Computed values

Compound  Theory  Remark  Valence offset (film less substrate) [eV]  Conduction offset (film less substrate) [eV]
fluorite CaF2(110)/cubic TbNiSb(110) heterostructure  r2SCAN+rVV10 with HSE06 band edges  4f levels left out  -7.14  1.90
ε-GaSe(0001)/monoclinic Y2SiO5(20-1) heterostructure  r2SCAN+rVV10 with HSE06 band edges  -  1.83  -2.95
P3121 GaPO4(10-10) on P63/mmc BaNiO3(10-10)  r2SCAN+rVV10 with HSE06 band edges  -  -1.76  1.75
hexagonal InGaO3(10-10)/hexagonal CdS(10-10) heterostructure  r2SCAN+rVV10 with HSE06 band edges  -  -1.06  0.05